{"compound": "Cu3Ru", "space_group": "#221", "method": "PBE", "remark": "doubtful: it includes the strain energy of another functional's geometry", "enthalpy of mixing ΔH_mix with respect to pure Fm-3m copper and Fm-3m ruthenium [meV per atom]": 259.0}